Calculated properties

We ran PET-OMAD-S (machine-learned potential) on Sr2TiSnO6 in I4/m (+2% uniaxial strain along [001]) and found that its strain-induced change in total energy is 3.517 meV/atom and its uniaxial stress σ (positive in tension) is 4.432 GPa.
We ran GGA-PBEsol on SnGe3Si2N8 in Pm (-0.5% uniaxial strain along [100]) and found that its strain-induced change in total energy is 0.194 meV/atom and its uniaxial stress σ (positive in tension) is -0.877 GPa.
We ran Stillinger-Weber (force field) on zinc blende cadmium telluride (uniaxial [001] strain of +0.8%) and found that its strain-induced change in total energy is 0.222 meV/atom and its uniaxial stress σ (positive in tension) is 0.259 GPa.
When Mo5B6 in Cmmm (-3% biaxial strain in the (001) plane) is calculated with MACE-MPA-0 (machine-learned potential), the strain-induced change in total energy is 34.58 meV/atom and the average in-plane stress (σ_xx + σ_yy)/2 (tensile > 0) is -18.59 GPa.
When rock salt calcium sulphide in Fm-3m, #225 (sheared by +4.5% between the [110] and [001] axes) is calculated with MACE-MPA-0 (machine-learned potential), the strain-induced change in total energy is 4.762 meV/atom and the τ is 1.449 GPa.
When BiSb3Te6 in Pm, #6 (uniaxial [010] strain of -2%) is calculated with PBE+D3(BJ), the strain-induced change in total energy is 2.019 meV/atom and the uniaxial stress σ (positive in tension) is -1.014 GPa.
When Ga3NPAs in P3m1, #156 ((11-20)-plane biaxial strain: -1.2%) is calculated with PET-OMat-S (machine-learned potential), the strain-induced change in total energy is 2.887 meV/atom and the average in-plane stress (σ_xx + σ_yy)/2 (tensile > 0) is -2.109 GPa.
When Ni9Ga3C in P4/mmm (+1.5% biaxial strain in the (001) plane) is calculated with GGA-PBE, the strain-induced change in total energy is 2.850 meV/atom and the average in-plane stress (σ_xx + σ_yy)/2 (tensile > 0) is 2.861 GPa.
When ordered GeS0.5Se1.5 in C2, #5 (+2% biaxial strain in (100), no Poisson relaxation) is calculated with revPBE, the strain-induced change in total energy is 0.916 meV/atom and the average in-plane stress (σ_xx + σ_yy)/2 (tensile > 0) is 0.474 GPa.
We ran RPBE on ordered Sn0.5Ge0.25Si0.25O2 in C2, #5 (uniaxially strained by +3% along [100], zero transverse strain) and found that its strain-induced change in total energy is 1.308 meV/atom and its uniaxial stress σ (positive in tension) is 0.809 GPa.
We ran PET-OMAD-S (machine-learned potential) on ordered Ge0.625Si0.375 in Cm, #8 ((001)-plane biaxial strain: -1.5%) and found that its strain-induced change in total energy is 4.757 meV/atom and its average in-plane stress (σ_xx + σ_yy)/2 (tensile > 0) is -2.384 GPa.
We ran PET-MAD-S 1.6+D3(BJ) (machine-learned potential) on LiHgP in F-43m (+1% biaxial strain in the (111) plane) and found that its strain-induced change in total energy is 1.473 meV/atom and its average in-plane stress (σ_xx + σ_yy)/2 (tensile > 0) is 1.246 GPa.
We ran PET-OMat-S (machine-learned potential) on corundum-type vanadium(III) oxide (uniaxially strained by +2% along [1-100], zero transverse strain) and found that its strain-induced change in total energy is 3.769 meV/atom and its uniaxial stress σ (positive in tension) is 5.481 GPa.
When MoSeS (molybdenum sulfide selenide) in C2/m, #12 ((100)-plane biaxial strain: +2%) is calculated with PET-OMat-S+D3(BJ) (machine-learned potential), the strain-induced change in total energy is 10.25 meV/atom and the average in-plane stress (σ_xx + σ_yy)/2 (tensile > 0) is 4.353 GPa.
When In2TlP3 in P3m1, #156 (uniaxial [1-100] strain of +4.5%) is calculated with PBE+D3(BJ), the strain-induced change in total energy is 12.51 meV/atom and the uniaxial stress σ (positive in tension) is 3.461 GPa.
We ran DFT-LDA on Al3PAsSb in P3m1, #156 ((0001)-plane biaxial strain: -4.5%) and found that its strain-induced change in total energy is 46.89 meV/atom and its average in-plane stress (σ_xx + σ_yy)/2 (tensile > 0) is -7.398 GPa.
We ran GGA-PBEsol on PtHfS4 in P2/m, #10 ((001)-plane biaxial strain: +1.6%) (remark: doubtful: it includes the strain energy of another functional's geometry) and found that its strain-induced change in total energy is 1.998 meV/atom.
When WSSe in Cm (-1.5% uniaxial strain along [010]) is calculated with PET-OMAD-S+D3(BJ) (machine-learned potential), the strain-induced change in total energy is 3.033 meV/atom and the uniaxial stress σ (positive in tension) is -3.562 GPa.
When CdGeN2 (cadmium germanium nitride) in P3m1, #156 ((0001)-plane biaxial strain: +2%) is calculated with PET-OMat-S (machine-learned potential), the strain-induced change in total energy is 6.445 meV/atom and the average in-plane stress (σ_xx + σ_yy)/2 (tensile > 0) is 3.728 GPa.
When Ti3SrBa2O9 in Cm, #8 ((001)-plane biaxial strain: +0.5%) is calculated with MACE-MPA-0+D3(BJ) (machine-learned potential), the strain-induced change in total energy is 0.613 meV/atom and the average in-plane stress (σ_xx + σ_yy)/2 (tensile > 0) is 1.496 GPa.
We ran GGA-PBE on LiNbO3-type lithium tantalate ((0001)-plane biaxial strain: +2.25%) and found that its strain-induced change in total energy is 7.266 meV/atom and its average in-plane stress (σ_xx + σ_yy)/2 (tensile > 0) is 4.531 GPa.
When Co3Ta in R-3m, #166 (uniaxial [0001] strain of +4.5%) is calculated with EAM (force field), the strain-induced change in total energy is 19.15 meV/atom and the uniaxial stress σ (positive in tension) is 11.20 GPa.
We ran GGA-PBEsol on an atomically thin sheet of GaTe (gallium(II) telluride) (strained +1.2% along both in-plane axes) and found that its strain-induced change in total energy is 2.149 meV/atom and its avg. in-plane σ_2D (tension > 0) is 0.875 N/m.
We ran rigid-ion Morse (force field) on K2NiF4-type strontium orthostannate in I4/mmm, #139 (+1% biaxial strain in (001), no Poisson relaxation) and found that its strain-induced change in total energy is 2.448 meV/atom and its average in-plane stress (σ_xx + σ_yy)/2 (tensile > 0) is 2.534 GPa.
When Al8Cu4Lu in I4/mmm, #139 ((001)-plane biaxial strain: +1%) is calculated with PET-MAD-S 1.6 (machine-learned potential), the strain-induced change in total energy is 1.882 meV/atom and the average in-plane stress (σ_xx + σ_yy)/2 (tensile > 0) is 2.024 GPa.
When Sc2CO in R-3m, #166 ((0001)-plane biaxial strain: +0.8%) is calculated with r²SCAN, the strain-induced change in total energy is 1.803 meV/atom and the average in-plane stress (σ_xx + σ_yy)/2 (tensile > 0) is 3.223 GPa.
When NbLaBa2O6 in C2/m, #12 (-3% biaxial strain in (001), no Poisson relaxation) is calculated with GGA-PBEsol, the strain-induced change in total energy is 27.15 meV/atom and the average in-plane stress (σ_xx + σ_yy)/2 (tensile > 0) is -9.457 GPa.
When L11 CoPt in R-3m (-3% uniaxial strain along [0001]) is calculated with MEAM (force field), the strain-induced change in total energy is 9.122 meV/atom and the uniaxial stress σ (positive in tension) is -7.041 GPa.
When ordered Ta0.25Nb0.75N in P-6m2, #187 (uniaxial [0001] strain of +1.5%) is calculated with optB86b-vdW, the strain-induced change in total energy is 5.429 meV/atom and the uniaxial stress σ (positive in tension) is 10.61 GPa.
We ran GGA-PBEsol on TaSbO5 in Pm, #6 ((001)-plane biaxial strain: -1.5%) and found that its strain-induced change in total energy is 8.151 meV/atom and its average in-plane stress (σ_xx + σ_yy)/2 (tensile > 0) is -5.865 GPa.
When TiPbSb2 in R3m, #160 (uniaxial [0001] strain of -2.4%) is calculated with vdW-DF-cx, the strain-induced change in total energy is 0.637 meV/atom and the uniaxial stress σ (positive in tension) is -0.167 GPa.
We ran MACE-MPA-0 (machine-learned potential) on Mg2H2GeO5 in Imm2, #44 (sheared by +4.5% between the [010] and [001] axes) and found that its strain-induced change in total energy is 1.008 meV/atom and its τ is 0.566 GPa.